Calculated properties

hybrid DFT (HSE06) predicts that GeB [Iba2, No. 45] has an average volume per atom of 13.1 A^3/atom.